We ran r2SCAN meta-GGA on monoclinic Nb-Pt-Al compound Nb3Pt4Al2 (space group C2/m, monoclinic) and found that its elastic constant (C44) is 69.3 GPa, its elastic constant (C55) is 108 GPa, its elastic constant (C66) is 86.4 GPa, its elastic constant (C15) is -27.0 GPa, its elastic constant (C25) is -10.2 GPa and its elastic constant (C35) is 18.9 GPa.

When tetragonal Pt4Cu3Ge (platinum copper germanide) (space group I4/mmm, tetragonal) is calculated with r2SCAN meta-GGA, the elastic constant (C11) is 288 GPa, the elastic constant (C12) is 172 GPa, the elastic constant (C13) is 192 GPa, the elastic constant (C33) is 239 GPa, the elastic constant (C44) is 81.9 GPa and the elastic constant (C66) is 92.6 GPa.

We ran r2SCAN+U on monoclinic FeRhO4 (iron rhodium oxide) (space group P2_1/c, monoclinic) and found that its elastic constant (C44) is 142 GPa, its elastic constant (C55) is 89.0 GPa, its elastic constant (C66) is 128 GPa, its elastic constant (C15) is 43.8 GPa, its elastic constant (C25) is -22.1 GPa and its elastic constant (C35) is 20.3 GPa.

We ran r2SCAN+rVV10 on rhombohedral Bi2MgTe4 (bismuth magnesium telluride) (space group R-3m, rhombohedral) and found that its elastic constant (C11) is 72.3 GPa, its elastic constant (C12) is 22.8 GPa, its elastic constant (C13) is 19.4 GPa, its elastic constant (C33) is 36.8 GPa, its elastic constant (C44) is 18.0 GPa and its elastic constant (C14) is 6.6 GPa.

We ran r2SCAN+U on orthorhombic sodium ferrate (Na2FeO4) (space group Cmcm, orthorhombic) and found that its elastic constant (C11) is 77.8 GPa, its elastic constant (C12) is 12.9 GPa, its elastic constant (C13) is 31.4 GPa, its elastic constant (C22) is 81.9 GPa, its elastic constant (C23) is 34.8 GPa and its elastic constant (C33) is 96.5 GPa.

We ran r2SCAN meta-GGA on monoclinic FePSe (space group P2_1/c, monoclinic) and found that its elastic constant (C11) is 311 GPa, its elastic constant (C12) is 48.2 GPa, its elastic constant (C13) is 65.6 GPa, its elastic constant (C22) is 370 GPa, its elastic constant (C23) is 52.7 GPa and its elastic constant (C33) is 319 GPa.

When cubic Cu3MnS4 (copper manganese sulfide) (space group P-43m, cubic) is calculated with r2SCAN meta-GGA, the elastic constant (C11) is 87.9 GPa, the elastic constant (C12) is 22.2 GPa and the elastic constant (C44) is 19.0 GPa.

When monoclinic La4Sb2PTe (space group P2/m, monoclinic) is calculated with r2SCAN+rVV10, the elastic constant (C44) is 52.9 GPa, the elastic constant (C55) is 52.9 GPa, the elastic constant (C66) is 38.3 GPa, the elastic constant (C15) is -21.7 GPa, the elastic constant (C25) is 21.1 GPa and the elastic constant (C35) is 0.3 GPa.

We ran r2SCAN+rVV10 on orthorhombic Sr-Ir compound Sr4Ir (space group Cmce, orthorhombic) and found that its elastic constant (C11) is 40.5 GPa, its elastic constant (C12) is 7.5 GPa, its elastic constant (C13) is 12.1 GPa, its elastic constant (C22) is 29.3 GPa, its elastic constant (C23) is 5.9 GPa and its elastic constant (C33) is 34.9 GPa.

We ran r2SCAN meta-GGA on hexagonal Ti-Cu-Sn compound TiCuSn (space group P6_3mc, hexagonal) and found that its elastic constant (C11) is 217 GPa, its elastic constant (C12) is 98.5 GPa, its elastic constant (C13) is 71.2 GPa, its elastic constant (C33) is 102 GPa and its elastic constant (C44) is 68.3 GPa.

When tetragonal Hf4CoP (hafnium cobalt phosphide) (space group P4/mcc, tetragonal) is calculated with r2SCAN meta-GGA, the elastic constant (C11) is 222 GPa, the elastic constant (C12) is 143 GPa, the elastic constant (C13) is 90.5 GPa, the elastic constant (C33) is 220 GPa, the elastic constant (C44) is 64.5 GPa and the elastic constant (C66) is 45.8 GPa.

When BaMg3Si2 (space group C2/m) is calculated with r2SCAN meta-GGA, the elastic constant (C44) is 44.6 GPa, the elastic constant (C55) is 30.9 GPa, the elastic constant (C66) is 33.7 GPa, the elastic constant (C15) is -0.9 GPa, the elastic constant (C25) is -5.4 GPa and the elastic constant (C35) is -1.9 GPa.

We ran r2SCAN+rVV10 on tetragonal Y4Te7 (yttrium telluride) (space group P-42m, tetragonal) and found that its elastic constant (C11) is 110 GPa, its elastic constant (C12) is 35.0 GPa, its elastic constant (C13) is 35.2 GPa, its elastic constant (C33) is 116 GPa, its elastic constant (C44) is 29.8 GPa and its elastic constant (C66) is 26.6 GPa.

When orthorhombic Sc-Ti-In compound ScTiIn (space group Cmcm, orthorhombic) is calculated with r2SCAN meta-GGA, the elastic constant (C11) is 110 GPa, the elastic constant (C12) is 54.9 GPa, the elastic constant (C13) is 69.2 GPa, the elastic constant (C22) is 141 GPa, the elastic constant (C23) is 39.3 GPa and the elastic constant (C33) is 152 GPa.

We ran r2SCAN meta-GGA on monoclinic dipotassium carbonate (K2CO3) (space group P2_1/c, monoclinic) and found that its elastic constant (C11) is 77.6 GPa, its elastic constant (C12) is 26.1 GPa, its elastic constant (C13) is 22.9 GPa, its elastic constant (C22) is 56.3 GPa, its elastic constant (C23) is 27.1 GPa and its elastic constant (C33) is 28.7 GPa.

We ran r2SCAN meta-GGA on CaNi2Ga5 (space group Immm) and found that its elastic constant (C44) is 47.6 GPa, its elastic constant (C55) is 44.0 GPa and its elastic constant (C66) is 58.6 GPa.

When tetragonal Sr2MgRh3As4 (strontium magnesium rhodium arsenide) (space group P-4m2, tetragonal) is calculated with r2SCAN meta-GGA, the elastic constant (C11) is 153 GPa, the elastic constant (C12) is 62.6 GPa, the elastic constant (C13) is 76.2 GPa, the elastic constant (C33) is 145 GPa, the elastic constant (C44) is 48.7 GPa and the elastic constant (C66) is 27.0 GPa.

When orthorhombic Sr-Ga-Sn-Bi compound Sr2GaSnBi (space group Pmmn, orthorhombic) is calculated with r2SCAN+rVV10, the elastic constant (C44) is 23.2 GPa, the elastic constant (C55) is 6.8 GPa and the elastic constant (C66) is 23.7 GPa.

We ran r2SCAN+rVV10 on monoclinic Y6SnSi2Te3 (space group C2/m, monoclinic) and found that its elastic constant (C11) is 140 GPa, its elastic constant (C12) is 21.3 GPa, its elastic constant (C13) is 25.9 GPa, its elastic constant (C22) is 111 GPa, its elastic constant (C23) is 56.6 GPa and its elastic constant (C33) is 108 GPa.

When monoclinic C10H7N5O2 (space group Cc, monoclinic) is calculated with r2SCAN+rVV10, the elastic constant (C11) is 17.6 GPa, the elastic constant (C12) is 8.9 GPa, the elastic constant (C13) is 8.4 GPa, the elastic constant (C22) is 26.8 GPa, the elastic constant (C23) is 15.7 GPa and the elastic constant (C33) is 22.2 GPa.

We ran r2SCAN meta-GGA on Li2Ca2P6O18·8H2O (space group P-1) and found that its elastic constant (C45) is 2.8 GPa, its elastic constant (C46) is 0.3 GPa and its elastic constant (C56) is 2.8 GPa.

We ran r2SCAN meta-GGA on alpha-NaHg and found that its elastic constant (C11) is 28.4 GPa, its elastic constant (C12) is 19.0 GPa, its elastic constant (C13) is 12.9 GPa, its elastic constant (C22) is 28.7 GPa, its elastic constant (C23) is 16.7 GPa and its elastic constant (C33) is 36.5 GPa.

We ran r2SCAN+U on cubic LaCo3Cr4O12 (lanthanum cobalt chromium oxide) (space group Im-3, cubic) and found that its elastic constant (C11) is 405 GPa, its elastic constant (C12) is 129 GPa and its elastic constant (C44) is 90.1 GPa.

We ran r2SCAN meta-GGA on rhombohedral Ti-Ir-Ga compound Ti2Ir3Ga2 (space group R-3m, rhombohedral) and found that its elastic constant (C11) is 325 GPa, its elastic constant (C12) is 138 GPa, its elastic constant (C13) is 142 GPa, its elastic constant (C33) is 305 GPa, its elastic constant (C44) is 32.8 GPa and its elastic constant (C14) is 14.0 GPa.